First-principles data

[ωB97X-D3(BJ)] the gas-phase reaction Si(CH3)3(N(CH3)2) + Si(NH2)4 → Si(CH3)3(NH2) + Si(NH2)3(N(CH3)2), second reactant: a molecular model of an amino group; surface modeled: silicon nitride: entropy of the singlet transition state for step 1 of 2 relative to the separated reactants at 298 K and 1 bar = -210.7 J/(mol K), vibrational zero-point term in H(TS) − H(separated reactants) for elementary step 1 of 2 along the singlet route = 12.4 kJ/mol
[RPBE on r2SCAN geometries] single interstitial Sn atom in a-TiN, largest-void insertion with ionic relaxation, mean of the per-site values (remark: the same calculation in r2SCAN missed its lab check; a learned potential made the glass; the glass settled further at some sites; single hops understate the barrier to diffusion): lowest single-hop migration barrier = 2.02 eV, E_sol(TS) of the lowest-barrier hop, ref. bulk Sn = 3.51 eV
[rev-vdW-DF2] C2H4* dissociation to 2 CH2* on the Si termination of Mo3Si(110) (remark: this method missed its lab check): forward activation barrier from the adsorbed reactant = 0.91 eV, Ea,app (from the gas-phase reactant) = 0.10 eV
[PBE0-D3(BJ)//ωB97X-D3(BJ)] gaseous Pd(PF3)2, name: bis(trifluorophosphine)palladium (remark: not checked against measurements): ionization energy without geometry relaxation = 9.20 eV, adiabatic ionization energy (AIE) = 8.36 eV, vertical EA = 0.52 eV, adiabatic electron affinity = 0.83 eV, E(neutral) − E(anion) at the anion's equilibrium geometry = 1.14 eV
[PBEsol ΔSCF on r2SCAN+rVV10 geometries] InGaZnO4 (amorphous, bare surface), N atom (in C2H6N; bonded to 2 C, and to Ga of the surface) of the adsorbed product of the step Ta(NMe2)5 → Ta(NMe2)4* + NMe2*, θ = 0.86 nm⁻² (remark: its lab check passed, but had no case like this; one small patch, and a learned potential made the glass; the product may have lower forms): nitrogen 1s ionisation energy referred to the adsorbate-free surface's vacuum level after calibration against a single measured line = 404.07 eV
[ωB97X-D3(BJ)] gaseous InMe(OEt), name: ethoxo(methyl)indium: center–ligand internuclear distance R(In–C) = 2.183 Å, R_In–O = 2.009 Å, C–In–O interatomic angle = 110 °
[r²SCAN] C1 Si1 (space group P63mc), Al_i at the Si-terminated core of the 90° Shockley partial of a basal-plane dislocation, 4H polytype, Burgers vector 1/3⟨1-100⟩, line along ⟨11-20⟩, glide plane (0001), core structure: glide set, with the double-period reconstruction, one defect per 12.3 Å of line (remark: this method missed its lab check in Si): segregation energy from the bulk (charge state +3) to the dislocation core (charge state +1), Fermi level at mid-gap, sign chosen so that positive means attraction = 2.09 eV, dislocation binding energy of the defect with charge +3, positive if attractive = 1.02 eV, dislocation binding energy of the defect with charge +2, positive if attractive = 1.70 eV, dislocation binding energy of the defect with charge +1, positive if attractive = 3.01 eV, dislocation binding energy of the defect with charge 0, positive if attractive = 3.92 eV
[r²SCAN] Si2 Ti1 (space group Fddd), self-supporting film (orientation (010), thickness 1.24 nm), 18-atomic-layer slab, Si termination on both sides, each truncated 0.72 Å above the underlying Ti layer, axes chosen so that a < b < c (remark: this method missed its lab check on elements' work functions): WF = 4.52 eV
[HSE06 (relaxed in HSE06)] missing oxygen atom in amorphous In-Ga-Zn oxide with In, Ga and Zn in the atomic ratio 1:3:2, realization no. 4 of the 168-atom cell, electron chemical potential at the CBM, atomic reference ½O2 (remark: a learned potential made the glass; not checked against measurements; corrected for the glass's own relaxation): formation energy at the most stable site in charge state +2 = 2.59 eV, formation energy at the most stable site in charge state 0 = 2.26 eV
[r2SCAN+rVV10] Ir(111) with one fcc-bound O atom per four top-layer Ir atoms (2×2 periodicity), surface Ir atom (bonded to H and 9 Ir; 1.2 Å below the adsorbate-free surface's top heavy atom) beside the adsorbed product of the step Pt(MeCp)Me3 → C9H15Pt* + H* (Pt(MeCp)Me3 dissociates at a C-H bond of the ring's methyl), θ = 0.98 nm⁻² (remark: the product may have lower forms): Ir-H bond distance = 1.59 Å, shortest Ir-Ir bond distance = 2.70 Å, Ir-Ir bond length (max) = 2.74 Å
[PBEsol ΔSCF on r2SCAN geometries] quartz (SiO2) (space group P3221), boron dopant on a silicon site neighboring the hydrogen interstitial, charge 0, atom: O with 2 Si at 1.63 Å, 2.3 Å from the defect (remark: such values missed their lab check): O 1s core-level shift relative to the perfect crystal = 0.22 eV
[HSE06 on r2SCAN+rVV10 geometries] ZnO (wurtzite), fully relaxed cell (remark: this method missed its lab check): calculated VBM–CBM gap = 2.57 eV
[r2SCAN+rVV10] one Cs atom on free-standing monolayer h-BN with a single N vacancy, where it lands from below: Bader charge of Cs = 0.84 e, μ_Cs (Hirshfeld) = 0.00 Bohr magnetons, total magnetic moment = 0 Bohr magnetons, closest Cs–N distance = 3.11 Å, closest Cs–B distance = 3.12 Å
[r2SCAN+rVV10] free-standing (-111) slab of monoclinic (P21/c) HfO2 with 4 cation layers, unpassivated (remark: not checked against measurements): average cation Bader charge in cation layer 1 from the surface (averaged over both surfaces) = 2.62 e, average cation Bader charge in cation layer 2 from the surface (averaged over both surfaces) = 2.66 e
[r2SCAN+rVV10] oxygen-doped wurtzite AlN (6.25% of the anion sites) with 2.08% compensating cation vacancies, (0001) film at +2% biaxial strain, Al47N45O3 cell, single domain (remark: not checked against measurements): elastic stiffness coefficient c11 (Voigt notation) = 356 GPa, elastic stiffness coefficient c12 (Voigt notation) = 108 GPa, elastic stiffness coefficient c13 (Voigt notation) = 104 GPa, elastic stiffness coefficient c33 (Voigt notation) = 307 GPa, elastic stiffness coefficient c44 (Voigt notation) = 124 GPa
[PW6B95-D3(BJ)//ωB97X-D3(BJ)] reactant complex (RC) for the insertion reaction TaCl5 + SiCl2 → Ta(SiCl3)Cl4 in the gas phase, in the singlet electronic state (remark: not checked against measurements): H_rel (298 K, separated reactants as zero) = -56.6 kJ/mol
[rev-vdW-DF2 on r2SCAN+rVV10 geometries] bridged organosilica glass (SiCOH) with 25% CH2 and 75% O bridges (simulated as Si32C16O48H32), reaction Si-C + HCl → Si-Cl + H-C of one molecule with one Si-C bond, mean of representative bonds, n = 3 (remark: barely checked against measurements; the glass is a bond-switching model; probably about 0.2 eV too low, to judge by coupled cluster on molecules): reaction barrier measured from the free molecule and the empty glass = 1.73 eV, Ea (from the molecule's lowest state next to the bond) = 1.98 eV
[r2SCAN+rVV10] bare Pt(111), reaction HfCl4 → HfCl3* + Cl* at a full inhibitor layer of (dimethylamino)trimethylsilane (bound by SiMe3(NMe2) → SiC5H14N* + ½ H2; 1.8 per nm²), 1.67 nm² cell (remark: not checked against measurements; the inhibitors move aside, over an unknown barrier; the top may be a constrained point on the way into the layer): transition-state level, with the zero of energy at the separated reactants = -0.14 eV, shift of the transition-state energy by the inhibitor, inhibited less uninhibited surface, each at its best site = 1.54 eV
[PBE0-D3(BJ)//ωB97X-D3(BJ)] gas-phase dissociative ionization e⁻ + ZnCl(NEtMe) → Zn(NEtMe)⁺ + Cl + 2 e⁻ (remark: not checked against measurements): thermodynamic threshold (T = 0 K) = 11.61 eV
[harmonic transition-state theory on r2SCAN+rVV10//rev-vdW-DF2] the reaction CH3CH2CH2CH3* → CH3CH2CH2CH2* + H* on Co/Si-terminated CoSi(100) (remark: the same calculation in rev-vdW-DF2 missed its lab check on barriers; the barrier may be too low, as DFT didn't follow the whole path; the slab's lower magnetic state isn't used): 200 °C forward rate constant, log10(k/s⁻¹) = 5.1, 300 °C forward rate constant, log10(k/s⁻¹) = 6.3, 400 °C forward rate constant, log10(k/s⁻¹) = 7.2, log10 of the reverse reaction rate per site in s⁻¹ at unit coverages and 300 °C = 6.2, log10 of the reaction probability per gas-surface collision at 300 °C = -4.1
[scalar-relativistic Hartree-Fock] manganese–indium neutral-atom pair in isolation, lowest-energy spin-unrestricted solution found (remark: unlike r2SCAN's): net unpaired electron count at an internuclear distance of 1.2 Å = 6, net unpaired electron count at an internuclear distance of 1.3 Å = 8, net unpaired electron count at an internuclear distance of 1.4 Å = 8, net unpaired electron count at an internuclear distance of 1.5 Å = 8, net unpaired electron count at an internuclear distance of 1.8 Å = 8, net unpaired electron count at an internuclear distance of 2 Å = 8
[optB88-vdW//r2SCAN+rVV10] clean tungsten (110) surface, methoxo(methyl)bis(methylcyclopentadienyl)hafnium adsorbed on a full inhibitor layer of butanethiol (bound by BuSH → C4H9* + S* + ½ H2; 2.7 per nm²), in-plane cell area 1.48 nm² (remark: not checked against measurements): energy change on adsorption of the intact molecule (negative if bound) = -1.13 eV
[harmonic transition-state theory on optB88-vdW//rev-vdW-DF2] decomposition of surface-bound CFO to surface-bound CF and oxygen adatom on Rh(211) (remark: the same calculation in rev-vdW-DF2 missed its lab check on barriers): 200 °C forward rate constant, log10(k/s⁻¹) = -1.0, 300 °C forward rate constant, log10(k/s⁻¹) = 1.3, 400 °C forward rate constant, log10(k/s⁻¹) = 2.9, log10 of the reverse reaction rate per site in s⁻¹ at unit coverages and 300 °C = 1.1
[transition-state theory on rev-vdW-DF2//r2SCAN+rVV10] clean copper (111) surface, reaction PhSH → SPh* + H* (by S-H scission; PhSH = benzenethiol), surface cell area 0.88 nm², p = 10 Pa (remark: this method missed its lab check on sticking probabilities; assumes that the H is carried off): log10 of the site-normalised net rate (s⁻¹) at 150 °C, parallel reactions not considered = 4.3, log10 of the site-normalised net rate (s⁻¹) at 250 °C, parallel reactions not considered = 4.0, log10 of the site-normalised net rate (s⁻¹) at 350 °C, parallel reactions not considered = 3.5, log10 of the site-normalised net rate (s⁻¹) at 450 °C, parallel reactions not considered = 3.1